{"formula": "amorphous SiO₂ with 4.1 OH/nm²", "case": "H2 adsorbed on a full inhibitor layer of (diethylamino)trimethylsilane (bound by SiMe3(NEt2) + H* → SiC3H9* + C4H11N; 2.8 per nm²), lateral cell area: 1.45 nm²", "xc": "ωB97M-V//r2SCAN+rVV10", "remark": "r2SCAN+rVV10 missed its lab check on layers' densities and losses; one patch of a glass that a learned potential made; the slab has a lower form", "molecular adsorption energy (negative if bound) [eV]": -0.04}
{"formula": "clean ruthenium (0001) surface", "case": "(2,4-dimethylpentadienyl)(ethylcyclopentadienyl)ruthenium adsorbed on a full inhibitor layer of trimethoxy(propyl)silane (bound by Si(nPr)(OMe)3 → SiC6H15O3* + ½ H2; 1.9 per nm²), lateral cell area: 1.57 nm²", "xc": "optB88-vdW//r2SCAN+rVV10", "remark": "not checked against measurements", "molecular adsorption energy (negative if bound) [eV]": -0.92}
{"formula": "β-Si₃N₄(0001) surface with OH and NH densities of 6.0 and 6.0 nm⁻², respectively", "case": "H2O adsorbed on a full inhibitor layer of bis(dimethylamino)dimethylsilane (bound by SiMe2(NMe2)2 + H* → SiC4H12N* + C2H7N; 2.0 per nm²), lateral cell area: 1.50 nm²", "xc": "r2SCAN+rVV10", "remark": "this method missed its lab check on layers' densities and losses; the slab has a lower form", "molecular adsorption energy (negative if bound) [eV]": -0.44}
{"formula": "pristine (100) surface of TiN", "case": "bis(ethylbenzene)molybdenum adsorbed on a full inhibitor layer of butanethiol (bound by BuSH → C4H9S* + ½ H2; 5.6 per nm²), less one molecule per cell,, lateral cell area: 1.78 nm²", "xc": "r2SCAN+rVV10", "remark": "not checked against measurements; a structure isn't fully relaxed; its electronic state is in doubt; the reference layer relaxed to a lower form", "molecular adsorption energy (negative if bound) [eV]": -0.72}
{"formula": "amorphous HfO₂ with 6.7 OH/nm²", "case": "(cyclopentadienyl)tris(dimethylamido)hafnium adsorbed on a full inhibitor layer of butyltrihydroxysilane (bound by Si(nBu)(OH)3 + OH* → SiC4H11O3* + H2O; 4.2 per nm²), less one molecule per cell,, lateral cell area: 1.19 nm²", "xc": "HSE06-D3(BJ)//r2SCAN+rVV10", "remark": "not checked against measurements; includes a rearrangement of the surface; one patch of a glass that a learned potential made; the reference layer relaxed to a lower form", "molecular adsorption energy (negative if bound) [eV]": -0.91}
{"formula": "amorphous Al₂O₃ with 7.2 OH/nm²", "case": "dichlorodimethylsilane adsorbed, lateral cell area: 1.11 nm²", "xc": "ωB97M-V//r2SCAN+rVV10", "remark": "not checked against measurements; one patch of a glass that a learned potential made; the slab has a lower form", "molecular adsorption energy (negative if bound) [eV]": -0.95}
{"formula": "clean tungsten (110) surface", "case": "HfCl4 adsorbed on a full inhibitor layer of HCOOH (bound by HCOOH → CHO2* + ½ H2; 7.4 per nm²), lateral cell area: 1.48 nm²", "xc": "optB88-vdW//r2SCAN+rVV10", "remark": "not checked against measurements", "molecular adsorption energy (negative if bound) [eV]": -1.58}
{"formula": "bare C54-TiSi2(001)", "case": "HfCl4 adsorbed on a full inhibitor layer of butanethiol (bound by BuSH → C4H9S* + H*; 5.1 per nm²), less one molecule per cell,, 1.57 nm² cell", "xc": "optB88-vdW//r2SCAN+rVV10", "remark": "not checked against measurements; includes a rearrangement of the surface; it binds more strongly between the inhibitors; the slab has a lower form", "molecular adsorption energy (negative if bound) [eV]": -0.50}
{"formula": "amorphous Ta₂O₅ with 4.7 OH/nm²", "case": "MoCl5 adsorbed, lateral cell area: 1.27 nm²", "xc": "rev-vdW-DF2//r2SCAN+rVV10", "remark": "not checked against measurements; includes a surface proton's move; one patch of a glass that a learned potential made; the slab has a lower form", "molecular adsorption energy (negative if bound) [eV]": -2.26}
{"formula": "hydroxylated monoclinic ZrO₂(-111) facet bearing 4.5 bridging OH groups per square nanometer", "case": "trimethoxy(propyl)silane adsorbed, lateral cell area: 1.33 nm²", "xc": "rev-vdW-DF2//r2SCAN+rVV10", "remark": "not checked against measurements; includes a rearrangement of the surface", "molecular adsorption energy (negative if bound) [eV]": -1.83}
{"formula": "Cu₂O(100) with 5.6×10¹⁴ cm⁻² bridging OH (copper native oxide model)", "case": "HfCl4 adsorbed on a full inhibitor layer of butylphosphonic acid (bound by BuPO3H2 + OH* → PC4H10O3* + H2O; 5.6 per nm²), lateral cell area: 1.43 nm²", "xc": "HSE06-D3(BJ)//r2SCAN+rVV10", "remark": "not checked against measurements", "molecular adsorption energy (negative if bound) [eV]": -0.37}
{"formula": "clean molybdenum (110) surface", "case": "H2O adsorbed on a full inhibitor layer of butylphosphonic acid (bound by BuPO3H2 → PC4H10O3* + ½ H2; 5.9 per nm²), lateral cell area: 1.54 nm²", "xc": "optB88-vdW//r2SCAN+rVV10", "remark": "r2SCAN+rVV10 missed its lab check on layers' densities and losses; includes a rearrangement of the surface", "molecular adsorption energy (negative if bound) [eV]": -0.13}
{"formula": "amorphous Si2N2O with 1.7 NH2, 3.4 OH and 3.4 NH per nm²", "case": "bis(ethylcyclopentadienyl)ruthenium adsorbed, 1.18 nm² cell", "xc": "rev-vdW-DF2//r2SCAN+rVV10", "remark": "not checked against measurements; one patch of a glass that a learned potential made; the slab has a lower form", "molecular adsorption energy (negative if bound) [eV]": -0.84}
{"formula": "bare Cu(111)", "case": "bis(ethylcyclopentadienyl)ruthenium adsorbed on a full inhibitor layer of ethanol (bound by EtOH → C2H5O* + ½ H2; 4.7 per nm²), less one molecule per cell,, 1.48 nm² cell", "xc": "rev-vdW-DF2//r2SCAN+rVV10", "remark": "not checked against measurements", "molecular adsorption energy (negative if bound) [eV]": -0.64}